Computed values

Q: What does optB88-vdW give for dolomite (CaMgC2O6)?
A: The enthalpy of mixing ΔH_mix from the R-3c end members CaCO3 and MgCO3 is -3.617 meV per atom.